Computed values

Calculations on VO2 (I41/amd) with MACE-MPA-0 (machine-learned potential) yield a relative energy vs. the C2/m polymorph of 20.62 meV per atom.